Within r²SCAN+rVV10, Li₈NpTe₆ in R-3 is found to have a field gradient Vzz (Te) of -2.71 ×10²¹ V/m² and a field gradient's asymmetry (Te) of 0.89.

Within r2SCAN meta-GGA, DyCoIn5 in P4/mmm is found to have an interband ε2 (3 eV) of 17 and an interband ε2 (5 eV) of 7.4.

Within r2SCAN meta-GGA, NiPt₃ in I4/mmm is found to have a colour CIELAB (L*) of 89, a colour CIELAB (a*) of -1, a colour CIELAB (b*) of 6 and a colour CIELAB (C*) of 6.

Within r²SCAN+rVV10, Ga4HCl6 in Pmn21 is found to have a shear modulus of 7.9 GPa, a Young's modulus of 20.4 GPa, a Poisson ratio of 0.30, a density of 3.15 g/cm³, a hydrostatic bulk modulus of 16.6 GPa and a universal anisotropy index of 0.25.